Simulation summary

When the band of the Si-O stretch of OH bonded to Si (mixed with the bend of OH bonded to Si; the lower in wavenumber of 2 such; one mode per cell) at the reacting site after the step O-H* + Ru(EtCp)(dmpd) → O-Ru(dmpd)* + EtCpH (dmpd = 2,4-dimethylpentadienyl) on hydroxylated α-cristobalite SiO₂(101) (single silanols, 4.9 OH/nm²) (1.6 nm² surface cell) is calculated with r²SCAN+rVV10 (remark: such values missed their lab check in r2SCAN+rVV10; the product may have lower forms), the harmonic vibrational frequency is 913 1/cm.